Computed values

[RPBE on rescaled PBEsol geometries] NiAl [No. 221], large monolayer-high island on the (110) surface, 0 K equilibrium island shape based on [1-10]-, [1-11]- and [001]-oriented steps, unreconstructed (remark: the same calculation in r2SCAN+rVV10 missed its lab check): ratio of the island's greatest width to its least = 1.18, share of the island's perimeter (taken by the step along [1-10]) = 20 %, share of the island's perimeter (taken by the step along [1-11]) = 44 %, share of the island's perimeter (taken by the step along [001]) = 35 %
[r²SCAN+rVV10 on rescaled PBEsol geometries] Mo [No. 229], large monolayer-high island on the (110) surface, 0 K equilibrium island shape based on [1-11]-, [001]- and [1-10]-oriented steps, unreconstructed (remark: this method missed its lab check): ratio of the island's greatest width to its least = 1.33, share of the island's perimeter (taken by the step along [1-11]) = 73 %, share of the island's perimeter (taken by the step along [001]) = 17 %, share of the island's perimeter (taken by the step along [1-10]) = 10 %
[r²SCAN+rVV10 on rescaled PBEsol geometries] Rh [Fm-3m], large monolayer island on the (100) surface, unreconstructed, Wulff shape at 0 K from the step along [010] and the step along [011] (remark: this method missed its lab check; run without spin, though a magnetic state lies lower): ratio of the island's greatest width to its least = 1.41, share of the island's perimeter (taken by the step along [010]) = 0.0 %, share of the island's perimeter (taken by the step along [011]) = 100 %
[r²SCAN+rVV10 on rescaled PBEsol geometries] RuAl [Pm-3m], large monolayer island on the Al-ended (100) surface, unreconstructed, Wulff shape at 0 K from the step along [010] and the step along [011] (remark: this method missed its lab check): ratio of the island's greatest width to its least = 1.09, share of the island's perimeter (taken by the step along [010]) = 48 %, share of the island's perimeter (taken by the step along [011]) = 52 %
[RPBE on rescaled PBEsol geometries] Al [Fm-3m], large monolayer island on the (100) surface, unreconstructed, Wulff shape at 0 K from the step along [010] and the step along [011] (remark: the same calculation in r2SCAN+rVV10 missed its lab check; not converged with the slab's thickness or the k-mesh): ratio of the island's greatest width to its least = 1.41, share of the island's perimeter (taken by the step along [010]) = 0.0 %, share of the island's perimeter (taken by the step along [011]) = 100 %
[RPBE on rescaled PBEsol geometries] W [No. 229], large monolayer-high island on the (110) surface, 0 K equilibrium island shape based on [1-10]-, [1-11]- and [001]-oriented steps, unreconstructed (remark: the same calculation in r2SCAN+rVV10 missed its lab check): ratio of the island's greatest width to its least = 1.50, share of the island's perimeter (taken by the step along [1-10]) = 5 %, share of the island's perimeter (taken by the step along [1-11]) = 86 %, share of the island's perimeter (taken by the step along [001]) = 9 %